Simulation summary

WSSe (space group Pnma), atomically thin sheet, thickness of 2 layers by r2SCAN+D3(BJ) -> mean nearest-neighbour distance 2.443 Å, thickness excluding van der Waals radii 9.891 Å, average spacing between adjacent layers 6.462 Å
ordered Si1.5Ge0.5C(010) surface (space group Cm), 9.3 Å thick film by r²SCAN -> mean nearest-neighbour distance 1.781 Å, height difference between the highest and lowest nuclei in the film 8.251 Å, separation of the closest pair of atoms 1.410 Å
TiIrCoAl(110) surface (space group P4mm), 10.6 Å thick film by r²SCAN -> mean nearest-neighbour distance 2.486 Å, height difference between the highest and lowest nuclei in the film 8.764 Å, separation of the closest pair of atoms 2.299 Å
L21 TiCo2Al(110) surface, 6.1 Å thick film by r²SCAN -> mean nearest-neighbour distance 2.455 Å, height difference between the highest and lowest nuclei in the film 4.135 Å, separation of the closest pair of atoms 2.430 Å
NaBa2RuO6(110) surface (space group Fm-3m), 11.6 Å thick film by r²SCAN -> mean nearest-neighbour distance 2.082 Å, height difference between the highest and lowest nuclei in the film 11.01 Å, separation of the closest pair of atoms 1.770 Å
RhCoZnAl(110) surface (space group F-43m), 4.1 Å thick film by r²SCAN -> mean nearest-neighbour distance 2.531 Å, height difference between the highest and lowest nuclei in the film 2.618 Å, separation of the closest pair of atoms 2.516 Å
SrAg2SbAs(100) surface (space group P4/nmm), 11.5 Å thick film by r²SCAN -> mean nearest-neighbour distance 2.833 Å, height difference between the highest and lowest nuclei in the film 9.803 Å, separation of the closest pair of atoms 2.614 Å
HfMoN2(100) surface (space group Pnma), 13.6 Å thick film by r²SCAN -> mean nearest-neighbour distance 2.105 Å, height difference between the highest and lowest nuclei in the film 12.63 Å, separation of the closest pair of atoms 1.869 Å
CaAgGa4(110) surface (space group C2/m), 10.2 Å thick film by r²SCAN -> mean nearest-neighbour distance 2.658 Å, height difference between the highest and lowest nuclei in the film 9.150 Å, separation of the closest pair of atoms 2.549 Å
Ca2MgO3(001) surface (space group Immm), 4.9 Å thick film by HSE -> mean nearest-neighbour distance 2.195 Å, height difference between the highest and lowest nuclei in the film 3.093 Å, separation of the closest pair of atoms 2.152 Å
CuSn2 (space group Pnma), (100) surface, 8.0 Å film by r²SCAN -> mean nearest-neighbour distance 2.649 Å, height difference between the highest and lowest nuclei in the film 6.700 Å, separation of the closest pair of atoms 2.573 Å
Sc2RuGeSi(010) surface (space group C2/m), 6.1 Å thick film by r²SCAN -> mean nearest-neighbour distance 2.538 Å, height difference between the highest and lowest nuclei in the film 4.247 Å, separation of the closest pair of atoms 2.275 Å
layered LiMoO2(10-10) surface (space group R-3m), 4.0 Å thick film by r²SCAN -> mean nearest-neighbour distance 1.918 Å, height difference between the highest and lowest nuclei in the film 3.777 Å, separation of the closest pair of atoms 1.823 Å
Pd7Cu5, (100) film, about 7 Å thick ({10-10} on the underlying hexagonal axes), with Zn for the outermost Cu by GGA-PBEsol -> mean nearest-neighbour distance 2.549 Å, thickness excluding van der Waals radii 5.633 Å, nearest-neighbour distance from a substitution site to the rest of the slab 2.540 Å
Ag4CuIn(110) surface (space group P4/mmm), 8.4 Å thick film by r²SCAN -> mean nearest-neighbour distance 2.746 Å, height difference between the highest and lowest nuclei in the film 7.451 Å, separation of the closest pair of atoms 2.570 Å
Fe3Ge (space group Fm-3m), (110) surface, 6.0 Å film by r²SCAN -> mean nearest-neighbour distance 2.460 Å, height difference between the highest and lowest nuclei in the film 4.301 Å, separation of the closest pair of atoms 2.397 Å
SrIr4Ga2Ge4, (001) slab, film thickness ~9 Å, plane indexed on the ordered lattice, Sn replacing the outermost Ge atoms by GGA-PBEsol -> mean nearest-neighbour distance 2.515 Å, thickness excluding van der Waals radii 8.586 Å, nearest-neighbour distance from a substitution site to the rest of the slab 2.733 Å
RhO2(110) surface (space group Pa-3), 6.8 Å thick film by r²SCAN -> mean nearest-neighbour distance 1.913 Å, height difference between the highest and lowest nuclei in the film 6.502 Å, separation of the closest pair of atoms 1.876 Å
Fr2TlAlF6(110) surface (space group Fm-3m), 9.6 Å thick film by HSE -> mean nearest-neighbour distance 2.148 Å, height difference between the highest and lowest nuclei in the film 8.758 Å, separation of the closest pair of atoms 1.776 Å
MgTaN2(101) surface (space group I4_1/amd), 11.5 Å thick film by r²SCAN -> mean nearest-neighbour distance 2.084 Å, height difference between the highest and lowest nuclei in the film 10.79 Å, separation of the closest pair of atoms 1.900 Å
Ti3Pd4In2 (space group P-3m1), (10-10) surface, 11.5 Å film by r²SCAN -> mean nearest-neighbour distance 2.670 Å, height difference between the highest and lowest nuclei in the film 10.35 Å, separation of the closest pair of atoms 2.591 Å
LaZn4 (space group Cmcm), (110) surface, 5.3 Å film by r²SCAN -> mean nearest-neighbour distance 2.578 Å, height difference between the highest and lowest nuclei in the film 2.963 Å, separation of the closest pair of atoms 2.429 Å
Sc4RhPd2Ag(10-10) surface (space group R-3m), 6.7 Å thick film by r²SCAN -> mean nearest-neighbour distance 2.677 Å, height difference between the highest and lowest nuclei in the film 5.503 Å, separation of the closest pair of atoms 2.575 Å
TaW2Mo4(110) surface (space group I4mm), 6.7 Å thick film by r²SCAN -> mean nearest-neighbour distance 2.662 Å, height difference between the highest and lowest nuclei in the film 4.532 Å, separation of the closest pair of atoms 2.629 Å
half-Heusler MgPdSb(110) surface, 15.5 Å thick film by r²SCAN -> mean nearest-neighbour distance 2.674 Å, height difference between the highest and lowest nuclei in the film 13.50 Å, separation of the closest pair of atoms 2.581 Å
CaMg3(10-11) surface (space group P6_3/mmc), 15.7 Å thick film by r²SCAN -> mean nearest-neighbour distance 3.191 Å, height difference between the highest and lowest nuclei in the film 14.90 Å, separation of the closest pair of atoms 3.050 Å
MgNb2Rh3(101) surface (space group P4/mmm), 11.2 Å thick film by r²SCAN -> mean nearest-neighbour distance 2.626 Å, height difference between the highest and lowest nuclei in the film 10.23 Å, separation of the closest pair of atoms 2.461 Å
TiNb5Mo6(001) surface (space group Immm), 20.3 Å thick film by r²SCAN -> mean nearest-neighbour distance 2.745 Å, height difference between the highest and lowest nuclei in the film 18.08 Å, separation of the closest pair of atoms 2.690 Å
SrRhGa(100) surface (space group P4/nmm), 4.4 Å thick film by r²SCAN -> mean nearest-neighbour distance 2.606 Å, height difference between the highest and lowest nuclei in the film 2.631 Å, separation of the closest pair of atoms 2.448 Å
Ba2LaAu(110) surface (space group P4mm), 11.1 Å thick film by r²SCAN -> mean nearest-neighbour distance 3.407 Å, height difference between the highest and lowest nuclei in the film 9.429 Å, separation of the closest pair of atoms 2.964 Å
chalcopyrite CdSnSb2(110) surface, 13.8 Å thick film by r²SCAN -> mean nearest-neighbour distance 2.809 Å, height difference between the highest and lowest nuclei in the film 12.53 Å, separation of the closest pair of atoms 2.737 Å
CaLaPd2As2(11-20) surface (space group P-3m1), 8.6 Å thick film by r²SCAN -> mean nearest-neighbour distance 2.645 Å, height difference between the highest and lowest nuclei in the film 6.669 Å, separation of the closest pair of atoms 2.453 Å